Calculated properties

Task: estimate the r²SCAN ΔSCF on r²SCAN+rVV10 geometries result for a surface Ta atom (bonded to 10 Ta, and to N of the adsorbate; level with the adsorbate-free surface's top heavy atom; one of 2 alike) beside adsorbed atomic N on bare Ta(110) (coverage 0.81 per nm²).
Answer: binding energy of the Ta 4f7/2 photoemission line (zero at the Fermi level, calibrated using one measured line) 22.30 eV, ΔBE(Ta 4f7/2) vs. the substrate peak 0.74 eV, initial-state term of ΔE_B(Ta 4f7/2) relative to the substrate line 0.88 eV and final-state component of the Ta 4f7/2 CLS (referenced to the substrate line) -0.14 eV

Q: What does RPBE ΔSCF on r²SCAN+rVV10 geometries give for a surface Ta atom (bonded to 5 N, and to C of the adsorbate; 0.5 Å below the adsorbate-free surface's top heavy atom; one of 2 alike) beside intact adsorbed C2H4 on bare, distorted (100) surface of cubic TaN (adsorbed at a surface density of 0.65 × 10¹⁴ per cm²) (remark: its lab check passed, but had no case like this; the thin slab distorts; the surface is metastable, as it has a lower form; the slab is probably too thin, so it may be 0.4 eV off; its calibration, in a metal, may not carry over)?
A: The binding energy of the Ta 4f7/2 photoemission line (zero at the Fermi level, calibrated using one measured line) is 23.49 eV.